orthorhombic RuIrO4 (Cmmm, #65), neutral O self-interstitial (O_{i}), 24-atom host supercell, chemical potentials taken from the elemental phases; OFR2 (remark: doubtful: it includes the strain energy of another functional's geometry); formation energy 3.29 eV